Simulation summary

formula  space group  case  theory  remark  result
magnesium scandium indium sulfide Mg<sub>4</sub>Sc<sub>5</sub>In<sub>3</sub>S<sub>16</sub>  R-3m  -  r²SCAN+rVV10  -  magnetic moment 0.00 μB per atom
La<sub>2</sub>Ti<sub>2</sub>O<sub>7</sub> pyrochlore(211) slab  -  -  r2SCAN meta-GGA  -  surface energy 1.26 J/m²
intermetallic MoNiPd(011) slab  Pmmn  spin-restricted  r2SCAN meta-GGA  -  surface energy 2.30 J/m²
scandium tantalum nitride Sc<sub>3</sub>TaN<sub>4</sub>  Cmmm  -  r2SCAN meta-GGA  100% if the elements aren't told apart  share of the equilibrium shape on its main form of face 68 %
chromium tungsten oxide Cr<sub>2</sub>W<sub>3</sub>O<sub>12</sub>  Pbcn  -  r2SCAN meta-GGA  -  largest atomic moment 2.34 μB; magnetisation 0.00 T; lead of parallel spins over the best other order -12 meV per magnetic atom
ordered GeTe<sub>0.4</sub>S<sub>1.6</sub>  I-4  -  r2SCAN meta-GGA  -  bulk modulus 20 GPa
TiO  Pm-3m  -  r2SCAN meta-GGA  -  magnetic moment 0.20 μB per atom
potassium magnesium telluride K<sub>2</sub>MgTe<sub>2</sub>  Ibam  sodium on the magnesium site  r²SCAN, against HSE06's band edges  -  defect's acceptor level, above the valence-band top 0.79 eV; defect's deepest level, from the nearer band edge 0.79 eV